Computed values

| Formula | Case | Functional | Remark | Result |
|---|---|---|---|---|
| bare (111) surface of cubic bixbyite In2O3 | etch step CF3I(g) → CF3 (on 1 O) + I (on 3 In) (CF3I breaking its C-I bond), 1.78 nm² cell | transition-state theory on rev-vdW-DF2//r²SCAN+rVV10 | not checked against measurements | log10 of the reaction rate per free site in s⁻¹ from the gas phase at 1 Torr and 25 °C -8.8; log10 of the reaction rate per free site in s⁻¹ from the gas phase at 1 Torr and 250 °C -4.4; log10 of the reaction rate per free site in s⁻¹ from the gas phase at 1 Torr and 600 °C -1.9; base-10 logarithm of the first-order rate constant in s⁻¹ for reaction of the adsorbed reactant at 25 °C -8.8; base-10 logarithm of the first-order rate constant in s⁻¹ for reaction of the adsorbed reactant at 250 °C 0.4; base-10 logarithm of the first-order rate constant in s⁻¹ for reaction of the adsorbed reactant at 600 °C 5.3 |
| IrCp(CO)2 adsorbed on Ir(211) precovered with 7.7 CO per nm² | 1.82 nm² cell | optB88-vdW//rev-vdW-DF2 | the same calculation in rev-vdW-DF2 missed its lab check on clean surfaces; an adsorbate's ring lies on the surface, and has nearly left its metal; an adsorbed state may be short-lived; a pose with a barely broken bond is lower; it may split as it lands | shift in adsorption energy vs. the clean surface (positive if weaker) 1.90 eV |
| amorphous Ga-Zn oxide (Ga:Zn = 1:2) | Zn atom (bonded to 4 O; 3.13 Å from the defect) at an O vacancy (charge +2; the missing O was bonded to 2 Ga and 2 Zn; nearest metals Zn at 2.1 Å, Ga at 2.2 Å, Ga at 2.5 Å, Zn at 2.6 Å and Zn at 3.1 Å) | HSE06 on r²SCAN geometries | such values missed their lab check; a learned potential made the glass; includes a lasting rearrangement of the glass | ⁶⁷Zn quadrupole coupling constant (C_Q) 24.0 MHz |
| initial complex formed between HfI4 and HCOOH in the gas phase before protolytic cleavage to Hf(HCOO)I3 and HI | singlet | r²SCAN-D4//ωB97X-D3(BJ) | not checked against measurements | relative enthalpy at 298 K (vs. separated reactants) -65.0 kJ/mol |